First-principles data

An O atom (bonded to 1 In and 2 Ga at 1.84 to 2.20 Å) in amorphous In-Ga-Zn-O (In:Ga:Zn = 2:3:1) (pristine, quenched model 8) was studied in HSE06 on r²SCAN geometries (remark: such values missed their lab check; a learned potential made the glass), where its ¹⁷O C_Q equals 6.36 MHz.
Within ωB97M-V/C-PCM//B3LYP-D4, the aqueous oxidation of the Ge-Ge bond of Ge(OGeH3)3-GeH3 (a cluster model of germanium under its native oxide) by peracetic acid (3 extra explicit H2O, [etchant] = 1 M, multistep oxidation pathway) (remark: this method missed its lab check; a structure keeps a stray imaginary mode; the vibrations don't confirm a saddle) is found to have a Gibbs free energy of the first transition state (Ge-O bond formation and 2 H transfers) relative to the separated reactants at 25 °C of 89.5 kJ mol⁻¹.
Within HISS, one Cl atom replacing one O atom in amorphous Ga-Zn oxide (Ga:Zn atomic ratio 1:1) (O site originally coordinated by two Ga at 1.84 and 1.89 Å and one Zn at 1.91 Å) (remark: a learned potential made the glass; not checked against measurements; one site in one model; one of its charges may have a lower form; includes a lasting rearrangement of the glass) is found to have a trap depth E_c − E_t (-1/+1) of 0.38 eV.
An O atom (bonded to 3 In and 1 Zn; 3.47 Å from the defect) at an O vacancy (charge 0; the missing O was bonded to 3 In and 1 Zn; nearest metals In at 2.1 Å, In at 2.1 Å, Zn at 2.6 Å, In at 2.9 Å and Zn at 3.7 Å) in amorphous In-Ga-Zn-O (In:Ga:Zn = 10:1:1) was studied in r2SCAN (remark: such values missed their lab check; a learned potential made the glass), where its ¹⁷O C_Q equals 1.90 MHz and its quadrupolar asymmetry parameter η_Q equals 0.82.
Within LAK on r²SCAN geometries, an O vacancy holding one H (charge 0; as H on metal; the missing O was bonded to 3 Ga; nearest metals Ga at 1.8 Å, Ga at 2.1 Å, Ga at 2.3 Å, Zn at 2.8 Å and Ga at 3.1 Å) in amorphous In-Ga-Zn-O (In:Ga:Zn = 1:4:1) (remark: not checked against measurements; a learned potential made the glass; this form is never the stable one in HSE06) is found to have a root-mean-square width of the entire electron spin resonance spectrum arising from indium, gallium and hydrogen hyperfine interactions of 179.4 mT, a square root of the second central moment of the full EPR spectrum due to In, Ga and H hyperfine interactions without the nucleus contributing most of 15.8 mT and a participation ratio P of the spin distribution (~170-atom cell, whole cell = 1) of 0.020.
Within r²SCAN on HSE06 geometries, the complex formed by a Cl-on-C substitution and C on the Si site in 4H-silicon carbide (4H polytype, charge 0, spin 1/2, on the hexagonal site of C and the quasi-cubic site of Si, about Cs symmetry, nucleus: C with 4 Si at 1.88 to 1.89 Å, 4.4 Å from the atom with the most spin) is found to have a Voronoi spin population of the atom of 0.016 electrons.
Within r²SCAN+rVV10, the band of the skeletal bend at C bonded to three C and Ru (mixed with the skeletal bend at Ru bonded to five C and two O; the 4th highest in wavenumber of 4 such; one mode per cell) at the reacting site after the step O-H* + Ru(EtCp)(dmpd) → O-Ru(dmpd)* + EtCpH (dmpd = 2,4-dimethylpentadienyl) on OH-terminated α-cristobalite SiO2(101) with 4.9 single Si-OH groups per nm² (lateral cell size 1.6 nm²) (remark: the product may have lower forms) is found to have a contribution of the assigned motion to the band of 52 %.
Within HSE06 on r²SCAN geometries, a Zn atom (bonded to 3 O; to 4 O without the defect; 2.50 Å from the defect) at an O vacancy with one H 4.2 Å away (charge -1; as H on metal; the missing O was bonded to 2 In and 2 Zn; the metals nearest to the vacant site are In at 1.6 Å, Zn at 2.0 Å, Zn at 2.5 Å, In at 3.1 Å and Zn at 3.3 Å) in amorphous In-Zn mixed oxide with a molar In-to-Zn ratio of 1:2 (remark: such values missed their lab check; a learned potential made the glass; it may ionize in a larger cell; metals trap two of the electrons, and in HSE06 such forms are almost never as stable as charge +1) is found to have a ⁶⁷Zn quadrupolar coupling constant C_Q of 40.8 MHz.
Within r²SCAN with HSE06 band edges, interstitial Cu in rutile GeO2 in P42/mnm (remark: a lower state may be missing; less sure for a partly filled d or f shell; the host's gap may be too narrow) is found to have a trap level E_t − E_v (+1/+2) of 2.45 eV and a trap depth E_c − E_t (+1/+2) of 1.30 eV.
Within HSE06, the complex formed by an O-on-N substitution and a C-on-B substitution in c-boron nitride (charge -1, spin 1/2, about Cs symmetry, nucleus: B with 4 N at 1.52 to 1.59 Å, 2.11 Å from the atom with the most spin, mean of 2 alike) is found to have a boron-11 quadrupole coupling constant (QCC) of 0.33 MHz, an electric field gradient asymmetry parameter of 0.88, a Voronoi spin population of the atom of 0.014 electrons, a PAW-sphere s spin population of the atom of 0.002 electrons and an atomic p spin population ρ_p (PAW sphere) of 0.001 electrons.
Within r2SCAN, B interstitial migration in orthorhombic dimolybdenum carbide in Pbcn (at the highest-energy transition state for diffusion along [001], B coordinated by 6 Mo) is found to have a lower B vibrational frequency ħω normal to the jump path in a rigid host lattice of 49 meV and a higher vibrational energy ħω of B perpendicular to the migration path (host atoms fixed) of 125 meV.
Within r²SCAN+rVV10, the reaction HfCl3* → HfCl2* + Cl* (further dissociation; following HfCl4 → HfCl3* + Cl*; the grafted Hf is bonded to one N of the surface) on bare cubic TaN(100), distorted (1.54 nm² cell) (remark: the ideal slab's distortion is peculiar to this cell) is found to have a Bader net atomic charge on the reacting Ta atom, transition state of 1.86 e, a Bader net atomic charge on the reacting Hf atom, transition state of 1.56 e and a Bader net atomic charge on the reacting Cl atom, transition state of -0.70 e.
An O atom (of a hydroxyl; neighbours Ga at 2.12 Å (which has 5 O), In at 2.19 Å (6 O), In at 2.29 Å (6 O); H at 0.986 Å; 0.99 Å from the defect) at interstitial H (charge +1; as a hydroxyl; nearest metals Ga at 2.7 Å, Ga at 2.7 Å, In at 2.8 Å, In at 2.8 Å and In at 3.0 Å) in amorphous In-Ga-Zn-O (In:Ga:Zn = 4:1:1) was studied in HSE06 ΔSCF on r²SCAN geometries (remark: a learned potential made the glass; without the cell's charged background, about 0.2 eV higher per unit of positive charge), where its O 1s core-level shift (CLS) from the mean O binding energy in the pristine film equals 1.09 eV.
Within LAK with a full core hole on r²SCAN geometries, an O atom (neighbours In at 2.04 Å (which has 4 O), In at 2.13 Å (5 O), In at 2.16 Å (6 O)) in amorphous InGaZnO4 of low density (5.53 g/cm³) (defect-free, quenched sample 7, 1 eV broadening, energy scale calibrated to ZnO's measured peak) (remark: not checked against measurements; a learned potential made the glass) is found to have a X-ray absorption cross-section σ at O K-edge peak 1 of 6 of 0.71 Mb, a σ_peak (O K-edge, 2nd of 6 peaks) of 0.74 Mb, a photoabsorption cross-section σ at the 3rd of 6 O K-edge peaks of 0.62 Mb, an O K-edge absorption cross section at the 4th of 6 peaks of 0.63 Mb, an O K-edge absorption cross section at the 5th of 6 peaks of 0.44 Mb and an O K-edge absorption cross section at the 6th of 6 peaks of 0.46 Mb.
Within rev-vdW-DF2 on r²SCAN+rVV10 geometries, one HCl molecule in GeS2 (amorphous) (min.-energy site, 1 cell, d(center–nearest atom) = 3.56 Å in pristine glass, min. contact d(H···S) = 2.33 Å) (remark: not checked against measurements; a learned potential made the glass; for the intact gas, which may also react with the glass) is found to have a solution energy (relative to the free gas, negative if bound) of -0.45 eV.
Within r²SCAN+rVV10, an unsupported 8-cation-layer HfO2 (112) slab cleaved from the tetragonal P42/nmc phase (indices referred to a 3.6 × 3.6 × 5.2 Å cell, 1 × (2 N substituting for 3 O) per 36 Å² surface cell on each side) (remark: not checked against measurements; it may have no barrier to the lower form; only metastable) is found to have a surface energy per unit area (mean of both faces, relative to the crystal and free NH3 and H2O at 0 K) of 4.0 J m⁻², a relative energy (vs. this slab's lowest-energy structure found) of 55 meV per cation and an absolute value of the vacuum-level discontinuity across the film of 0.01 eV.
An O atom (neighbours In at 2.11 Å (which has 5 O), In at 2.15 Å (5 O), In at 2.19 Å (6 O)) in a-In2O3 (defect-free quenched configuration #7, spectral broadening 1 eV, measured ZnO peak used as the energy calibration standard) was studied in r²SCAN with half a core hole (remark: not checked against measurements; a learned potential made the glass), where its X-ray absorption cross-section σ at O K-edge peak 1 of 3 equals 1.15 Mb, its σ_peak (O K-edge, 2nd of 3 peaks) equals 0.84 Mb and its photoabsorption cross-section σ at the 3rd of 3 O K-edge peaks equals 0.78 Mb.
The complex formed by a N-on-O substitution and an Ag-on-Zn substitution in wurtzite zinc(II) oxide in P63mc (charge +1, spin 1/2, about Cs symmetry, nucleus: Ag with 1 N at 2.12 Å, 2 O at 2.32 to 2.33 Å and 1 Zn at 2.71 Å, part of the defect, 2.12 Å from the atom with the most spin) was studied in HSE06 (remark: this charge is never the stable one; the ground state is unsure), where its Voronoi spin population of the atom equals -0.043 electrons, its PAW-sphere s spin population of the atom equals -0.023 electrons, its atomic p spin population ρ_p (PAW sphere) equals -0.005 electrons, its d contribution to the site's PAW-sphere spin magnetisation equals 0.072 electrons and its N_f↑ − N_f↓ in the atom's PAW sphere equals 0.001 electrons.
Within RPBE//r²SCAN+rVV10, the removal of one surface atom as CH2(g) on diamond(100)-(2×1), with one H on each dimer atom, after adsorbing 2.0 HF per nm² (1.01 nm² cell) (remark: not checked against measurements; a rebuilt layer, which a real surface needn't reach; an upper bound) is found to have a removal energy of the most easily removed site found, with surface species providing any ligands of 5.05 eV.
the gas-phase protolysis GaClF2 + HCl → GaCl2F + HF was studied in ωB97X-D3(BJ), where its molar activation entropy from infinitely separated reactants along the singlet reaction path at 1 bar and 298 K equals -139.1 J/(mol K) and its ZPE(TS) − ΣZPE(isolated reactants) for the singlet path equals 1.4 kJ mol⁻¹.
Within RPBE-D3//r²SCAN+rVV10, CoCp(CO)2 adsorbed on Si(111), with one Cl on each top Si atom (molecular adsorption, coverage 0.87 nm⁻²) (remark: not checked against measurements) is found to have an energy of adsorption, negative when adsorption is favorable of -0.39 eV.
A Ga atom (bonded to 4 O at 1.82 to 1.88 Å) in amorphous In-Ga mixed oxide with a molar In-to-Ga ratio of 1:5 (pristine, quenched model 6) was studied in r2SCAN (remark: such values missed their lab check; a learned potential made the glass; the sign means little, as η is near 1), where its ⁷¹Ga C_Q equals 13.0 MHz and its quadrupolar asymmetry parameter η_Q equals 0.98.
Within r²SCAN-D4//ωB97X-D3(BJ), the gas-phase dissociative ionization e⁻ + CoFCl(tmeda) → CoF(tmeda)⁺ + Cl + 2 e⁻ (tmeda: tetramethylethylenediamine) (remark: not checked against measurements) is found to have a minimum energy thermochemically required for the reaction at 0 K of 9.82 eV.
Within HSE06, N on O's site near the interface of amorphous HfO2 on amorphous In3GaZn2O8 (2.6 Å into the amorphous In3GaZn2O8 from interface 1, at a site bonded to 3 In + 1 Zn) (remark: one site in one model) is found to have a net spin moment, q = +1 of 0.00 Bohr magnetons, a distance from the N atom to its nearest bonded neighbor, O, in the +1 charge state of 1.478 Å and an IAO charge of the N atom, charge state +1 of -0.75 e.
the reaction Al(N(CH3)2)3* → Al(N(CH3)2)2* + N(CH3)2* on Al-terminated θ-CuAl2(001) precovered with 1.1 iPr-amd per nm² (1.83 nm² cell, iPr-amd: N,N'-diisopropylacetamidinate) was studied in harmonic transition-state theory on optB88-vdW//rev-vdW-DF2 (remark: the same calculation in rev-vdW-DF2 missed its lab check on clean surfaces' barriers; may be too fast, as any rise to the separated fragments isn't counted), where its decadic logarithm of the reactive sticking coefficient at 300 °C in the absence of blocking by the layer equals 0.0.
Within rev-vdW-DF2, Co(tmeda)(CH3)Cl adsorbed on Co(0001) (tmeda: tetramethylethylenediamine) (remark: this method missed its lab check; some starts fell apart, so it may be short-lived) is found to have a ΔE_form, energy zero set by solid Co and CH4, NH3, HCl and H2 gases of 4.36 eV.
An In atom (bonded to 5 O at 2.05 to 2.32 Å) in amorphous In-Ga mixed oxide with a molar In-to-Ga ratio of 1:2 (pristine, quenched model 5) was studied in HSE06 on r²SCAN geometries (remark: such values missed their lab check, which had only other elements; a learned potential made the glass), where its ¹¹⁵In C_Q equals -302 MHz.
interstitial O in amorphous In-Ga-Zn oxide (In:Ga:Zn = 1:2:1) (at a site where it rests at charge 0 as a peroxide ion, with O bonded to Ga at 1.87 Å, Zn at 2.22 Å, and O bonded to Zn at 1.96 Å, In at 2.15 Å, Fermi level at the conduction band minimum, against ½O2) was studied in HSE06 (remark: a learned potential made the glass; not checked against measurements, and a related check on crystals missed; a single hole may be bound too weakly; one site in one model; includes a lasting rearrangement of the glass), where its formation energy of the defect in the -1 charge state equals 0.39 eV.
the fifth transition state in the aqueous cleavage of the Si-N bond of Si(NH2)2(OH)-NH2 (a cluster model of silicon nitride) by HF with H3PO4 (3 further explicit waters, etchant at 1 mol/L, its parts already together, associative path; at this point: 2 H transfers) was studied in B3LYP-D4/C-PCM, where its Si–N(leaving group) distance equals 1.956 Å and its abs(ν_imag) equals 614 1/cm.
Within optB88-vdW//rev-vdW-DF2, the reaction Al(CH3)3Cl* + NiCl* → Al(CH3)2Cl* + Ni(CH3)Cl* on the Al-terminated Ni2Al3(10-11) surface (remark: the same calculation in rev-vdW-DF2 missed its lab check; the barrier may be far too high, as the path may not begin at the reactant's lowest pose; only an estimate, as no saddle converged) is found to have a ΔE‡ from the separately adsorbed reactants of 1.54 eV.
Within HISS + transition-state theory with a kT/h prefactor, a Si dangling bond (backed by three C) near the interface of nitrided SiO2 on the polar faces of 4H-SiC (0.7 Å into the 4H-SiC from interface 1, the Si face, (0001), of 4H-SiC against nitrided SiO2, total charge 0, reaction: Si• + NH3 → Si-NH2 + H) (remark: one path at one site in one model; the bonds that change differ from those named; not checked against measurements) is found to have a log10 of the backward rate constant in s⁻¹, including ZPE correction, at 125 °C of 6.2 and a log10 of the backward rate constant in s⁻¹, including ZPE correction, at 400 °C of 9.2.
H elimination from cyclo[CH(SiH3)CHCHCHCH]* to cyclo[CH(SiH2)CHCHCHCH]* + H* on HfSi(210) with Si termination (axes b < c < a) was studied in harmonic transition-state theory on RPBE//rev-vdW-DF2 (remark: the saddle has no imaginary mode on a rigid slab), where its 200 °C forward rate constant, log10(k/s⁻¹) equals 7.5, its 300 °C forward rate constant, log10(k/s⁻¹) equals 8.3, its 400 °C forward rate constant, log10(k/s⁻¹) equals 8.9, its common logarithm of the rate constant of the back reaction in s⁻¹ per site, at 300 °C and unit coverages equals 12.3 and its log₁₀ of the surface reaction probability per collision from the gas phase at 300 °C equals -5.3.